* free pair of neutral krypton and bismuth atoms, lowest electronic state found, relative to the separate atoms: scalar-relativistic CCSD(T) (remark: not checked against measurements) interaction energy (0.45 Å apart) 4972.5 eV, interaction energy (0.5 Å apart) 3552.0 eV, interaction energy (0.6 Å apart) 1945.5 eV, interaction energy (0.7 Å apart) 1150.3 eV, interaction energy (0.8 Å apart) 704.5 eV, interaction energy (0.9 Å apart) 439.8 eV
* InGaZnO$_{4}$ in the amorphous phase, Ga atom (with a share of the trapped electrons; neighbours O at 1.85, 1.90 and 1.95 Å; nearest metal In at 2.68 Å; 1.79 Å from the defect) at an O vacancy (charge 0; the missing O was bonded to 1 In, 1 Ga and 2 Zn; nearest metals Ga at 1.8 Å, In at 2.3 Å, Zn at 2.5 Å, Zn at 2.5 Å and Zn at 3.2 Å): LAK ΔSCF on r2SCAN geometries (remark: not checked against measurements; a learned potential made the glass) core-level Ga 2p binding-energy shift (relative to its element's mean in the defect-free film) 0.04 eV
* SiF4 adsorbed on Si-terminated C54-TiSi2(111): optB88-vdW//rev-vdW-DF2 (remark: the same calculation in rev-vdW-DF2 missed its lab check on binding energies) harmonic free energy of adsorption at 10 Pa (200 °C) 0.81 eV, harmonic free energy of adsorption at 10 Pa (300 °C) 1.02 eV, harmonic free energy of adsorption at 10 Pa (400 °C) 1.22 eV
* an isolated pair of neutral Mn and Te atoms, lowest electronic state found, spin-unrestricted: scalar-relativistic Hartree-Fock (remark: unlike r2SCAN's) net number of unpaired spins (0.35 Å apart) 3, net number of unpaired spins (0.8 Å apart) 3, net number of unpaired spins (1 Å apart) 1, net number of unpaired spins (1.2 Å apart) 5
* reaction MnCl(CO)2(g) + e⁻ → Mn(CO)2⁺(g) + Cl(g) + 2e⁻: r2SCAN-D4//ωB97X-D3(BJ) (remark: not checked against measurements) thermochemical threshold energy at 0 K 11.01 eV
* CoAl thermal ALD with alternating Co$_{2}$(CO)$_{8}$ and AlH(CH$_{3}$)$_{2}$ pulses, Co$_{2}$(CO)$_{8}$ first, on CoAl(110) with mixed Al–Co termination, doses: 10 Pa for 2 s then 100 Pa for 10 s, with 5 s purges: a mean-field microkinetic model on RPBE//rev-vdW-DF2 (worse than guessing on published processes) (remark: this model missed its lab check; growth from the precursor alone may be false; the model has no sink for the precursor's carbon, so any that stays limits growth; no growth of CoAl, with solid C favoured; that may be false, as this functional puts deposition too far uphill) net Al growth per cycle (400 °C) 0.00 atoms/nm², net Co growth per cycle (400 °C) 0.00 atoms/nm²
* CH$_{3}$N(CH$_{2}$)CH$_{2}$CN(CH$_{3}$)CH$_{3}$* → CH$_{3}$N(CH)CH$_{2}$CN(CH$_{3}$)CH$_{3}$* + H* on Co(0001): r2SCAN+rVV10//rev-vdW-DF2 (remark: not checked against measurements) reaction energy (each species adsorbed separately) -0.11 eV
* beta-Si3N4 [P63/m], Sb on N's site, on the N site with 3 Si neighbours at a mean 1.74 Å, net spin 0 μB at charge +2 and 1 μB at charge +1, in a metastable form at charge +2: HSE06 + one-dimensional multiphonon theory (remark: it has rearranged away from the named sites; one charge is never the lowest (negative U); depends on where the coupling is taken; such values missed their lab check badly, and real capture can be far faster) direct multiphonon capture cross-section at 300 K (hole capture at charge +1) 7.1e-20 cm², direct multiphonon capture cross-section at 150 K (hole capture at charge +1) 3.2e-21 cm², direct multiphonon capture cross-section at 450 K (hole capture at charge +1) 3.6e-19 cm², direct multiphonon capture coefficient at 300 K (hole capture at charge +1) 8.2e-13 cm³/s, activation energy of the capture cross-section near 300 K (hole capture at charge +1) 0.11 eV